Calculated properties

r2SCAN+rVV10 predicts that I41/amd HfSiO4(101) on F-43m AlAs(110) has a work of separation of 0.689 J m⁻², a shortest film–substrate distance of 1.84 angstrom and an interface dipole of -0.797 eV. r2SCAN+rVV10 predicts that BaCu₂S₂(101) deposited on Ge(111) has a work of separation of 1.55 J m⁻², a shortest film–substrate distance of 2.35 angstrom and an interface dipole of -0.818 eV. r2SCAN+rVV10 gives CuMnAs(100) deposited on Bi₂O₂Se(101) (remark: this method failed a lab check: work of separation) a work of separation of 0.788 J m⁻². r2SCAN+rVV10 gives HfS₂(0001) deposited on AgAlTe₂(101) a work of separation of 0.180 J m⁻², a shortest film–substrate distance of 3.52 angstrom and an interface dipole of 0.115 eV. r2SCAN+rVV10 predicts that SrHBr(001) deposited on BaSnO₃(100), fit 2 has a work of separation of 0.302 J m⁻², a shortest film–substrate distance of 3.06 angstrom and an interface dipole of -0.345 eV. r2SCAN+rVV10 predicts that ScTaO₄(110) deposited on CuGaS₂(110) has a work of separation of 0.984 J m⁻², a shortest film–substrate distance of 1.91 angstrom and an interface dipole of -0.943 eV. r2SCAN+rVV10 gives CdCN₂(01-12) deposited on SrMg₂N₂(10-11) a work of separation of 0.985 J m⁻², a shortest film–substrate distance of 2.18 angstrom and an interface dipole of 1.18 eV. r2SCAN+rVV10 gives I4/mmm In(101) on P63/mmc Mg(0001) a work of separation of 1.09 J m⁻², a shortest film–substrate distance of 2.92 angstrom and a ΔΦ (In relative to Mg) of 0.121 eV.